First-principles data

ilmenite-type GeMgO3 by r²SCAN -> electronic permittivity by r2SCAN 3.38
Ga2P4Sr3 [C2/c] by r²SCAN -> electronic permittivity by r2SCAN 8.20
AgCl2Cs [C2/c] by r²SCAN -> electronic permittivity by r2SCAN 2.84
HLuMoO5 [C2/c] by r²SCAN -> electronic permittivity by r2SCAN 2.88
Tl3VO4 [Imm2] by r²SCAN -> electronic permittivity by r2SCAN 5.20
antifluorite Cl6K2Pd by r²SCAN -> electronic permittivity by r2SCAN 3.81
BrCa2Cl4Rb [I4/mcm] by r²SCAN -> electronic permittivity by r2SCAN 2.92
SrScF5 [C2/c] by r²SCAN -> electronic permittivity by r2SCAN 2.06